Computed values

At the PBEsol level, Br$_6$CsSbSn in P312 (remark: without LO-TO splitting) shows an ω$_{max}$(Γ) of 172 cm⁻¹. At the BEEF-vdW level, Cu3IrCd8 in Pm-3m (remark: without LO-TO splitting) shows an ω$_{max}$(Γ) of 152 cm⁻¹. According to LDA, rubidium platinum arsenide (Rb$_4$PtAs$_2$) in R$\bar{3}$m (remark: without LO-TO splitting) has an ω$_{max}$(Γ) of 271 cm⁻¹. At the PET-OMat-S (machine-learned potential) level, ScB2C in Pmma (remark: without LO-TO splitting) shows an ω$_{max}$(Γ) of 1361 cm⁻¹. At the r2SCAN+D3(BJ) level, C$_3$H$_5$I$_5$NNb in Pna2$_1$ (remark: without LO-TO splitting) shows an ω$_{max}$(Γ) of 3131 cm⁻¹. According to PET-OMat-S (machine-learned potential), In4NAsP2 in P3m1 (remark: without LO-TO splitting) has an ω$_{max}$(Γ) of 480 cm⁻¹. At the PET-OMat-S (machine-learned potential) level, Hf$_3$NSb in Pm$\bar{3}$m (remark: without LO-TO splitting) shows an ω$_{max}$(Γ) of 458 cm⁻¹. According to optPBE-vdW, the Zr-Os-Co-Ga compound ZrOsCoGa in F$\bar{4}$3m (remark: without LO-TO splitting) has an ω$_{max}$(Γ) of 217 cm⁻¹. At the r2SCAN level, the Cu-Ni-Al compound CuNiAl in P3m1 (remark: without LO-TO splitting) shows an ω$_{max}$(Γ) of 374 cm⁻¹. At the PET-MAD-S 1.6 (machine-learned potential) level, vanadium molybdenum nitride (V$_3$MoN$_2$) in P3m1 (remark: without LO-TO splitting) shows an ω$_{max}$(Γ) of 615 cm⁻¹. According to PET-OMAD-S (machine-learned potential), hafnium niobium tungsten carbide (HfNb$_2$WC$_4$) in R3m (remark: without LO-TO splitting) has an ω$_{max}$(Γ) of 683 cm⁻¹. At the HSE06 level, the Ni-Ag-Al compound NiAgAl$_2$ in Fm$\bar{3}$m (remark: without LO-TO splitting) shows an ω$_{max}$(Γ) of 275 cm⁻¹.